Simulation summary

Formula, Space group, Case, Functional, Remark, Substitution energy E_sub [eV]
chalcopyrite zinc silicon diarsenide, I-42d, "zinc-site mercury, on 1 of 16 sublattice sites", SOGGA, doubtful: it includes the strain energy of another functional's geometry, 0.72
NaLa2FeO6, R-3, "iron-site cobalt, on 1 of 4 sublattice sites", mBEEF, doubtful: it includes the strain energy of another functional's geometry, 2.03
SrSn4, C2/c, "tin-site lead (11-fold site), on 1 of 24 sublattice sites", r2SCAN meta-GGA, -, -0.10
TaMoRu3Pt3, P-6m2, "platinum-site copper, on 1 of 9 sublattice sites", HSE06 hybrid DFT, -, 1.14
stephanite (Ag5SbS4), -, "antimony-site lead, on 1 of 4 sublattice sites", r2SCAN+SOC, doubtful: it includes the strain energy of another functional's geometry, 0.19
4H-stannic sulfide, -, "tin-site lead, on 1 of 8 sublattice sites", HSE06 hybrid DFT, doubtful: it includes the strain energy of another functional's geometry, 1.48
CaGaAlS4, C2/c, "gallium-site tin, on 1 of 6 sublattice sites", r2SCAN meta-GGA, -, 1.70
tungsten dinitride, Fd-3m, "nitrogen-site sulfur, on 1 of 16 sublattice sites", DFT (PBEsol), -, 0.45
D88 pentatitanium trisilicide, -, "silicon-site bismuth, on 1 of 18 sublattice sites", DFT (PBEsol), -, 2.17
platinum(IV) selenide, -, "platinum-site aluminum in a sheet, on 1 of 12 sublattice sites", HSE06 hybrid DFT, doubtful: it includes the strain energy of another functional's geometry, -0.18
SrLa2O4, Fd-3m, "lanthanum-site barium, on 1 of 8 sublattice sites", HSE06 hybrid DFT, -, 5.16
kesterite-type copper zinc tin selenide, -, "tin-site ruthenium, on 1 of 4 sublattice sites", PET-OMat-S (machine-learned potential), -, 1.81
6H-barium ruthenium trioxide, P63/mmc, "barium-site lanthanum (site 1 of 2), on 1 of 6 sublattice sites", MACE-MPA-0 (machine-learned potential), -, -1.74
stannite Cu2HgSiTe4, I-42m, "Ru substituting for Si, 1 in 5", r2SCAN meta-GGA, -, 0.90
Pt6Pd4Si5, C2, "platinum-site nickel (site 5 of 6), on 1 of 12 sublattice sites", BEEF-vdW, doubtful: it includes the strain energy of another functional's geometry, 0.55
SrPt4As6, C2/c, "Si substituting for As (site 2 of 3), 1 in 24", DFT (PBEsol), -, 0.41
Ir4Si5, P21/m, "iridium-site antimony (next to 3 Ir and 7 Si), on 1 of 16 sublattice sites", HSE06 hybrid DFT, doubtful: it includes the strain energy of another functional's geometry, 5.48
In5GaSb6, P1, "indium-site lead (site 2 of 3), on 1 of 15 sublattice sites", HSE06 hybrid DFT, doubtful: it includes the strain energy of another functional's geometry, 0.96
NbFeNi2, I4/mmm, "niobium-site zirconium, on 1 of 9 sublattice sites", r2SCAN+rVV10, doubtful: it includes the strain energy of another functional's geometry, -0.29
KInGe2O6, C2/c, "oxygen-site chlorine (site 2 of 3), on 1 of 24 sublattice sites", r2SCAN+D3(BJ)-ATM, -, 3.31
Y5SnS4, I4/m, "sulfur-site bromine, on 1 of 12 sublattice sites", r2SCAN meta-GGA, -, 1.93
YAsTe, Pnma, "Bi substituting for Te, 1 in 8", r2SCAN meta-GGA, "doubtful: the cells may differ in a second way, such as a distortion that only some of them made, so their differences needn't come from the stated change", 1.89
Nb3CN2, P-6m2, "nitrogen-site oxygen (site 2 of 3), on 1 of 16 sublattice sites", r2SCAN meta-GGA, -, -1.96
CuBC4N4, P-43m, "F substituting for C, 1 in 16", r2SCAN meta-GGA, doubtful: this method may have relaxed the cell to another structure than the given one, 1.99
KInBr3, P-3, "indium-site thallium (site 2 of 2), on 1 of 8 sublattice sites", DFT (PBEsol), -, 0.75
ZrNi2Si2, I4/mmm, "nickel-site gold, on 1 of 10 sublattice sites", r2SCAN+rVV10, -, 1.48
cation-ordered rock-salt trilithium niobate, -, "niobium-site iron, on 1 of 4 sublattice sites", LAK, doubtful: it includes the strain energy of another functional's geometry, 6.02
ScCu5, F-43m, "scandium-site lutetium, on 1 of 4 sublattice sites", AM05, doubtful: it includes the strain energy of another functional's geometry, -0.08
teepleite (Na2H4BO4Cl), -, "chlorine-site bromine, on 1 of 4 sublattice sites", HSE06 hybrid DFT, doubtful: it includes the strain energy of another functional's geometry, 0.47
In5GaAs4Sb2, Pmm2, "indium-site aluminum (site 1 of 5), on 1 of 10 sublattice sites", PET-OMat-S (machine-learned potential), -, -0.35
bismuth orthoniobate, P-1, "niobium-site gadolinium (site 2 of 2), on 1 of 4 sublattice sites", r2SCAN meta-GGA, -, 1.75
LiAlP2S6, -, "phosphorus-site lead in a sheet, on 1 of 8 sublattice sites", r2SCAN meta-GGA, doubtful: it includes the strain energy of another functional's geometry, 3.25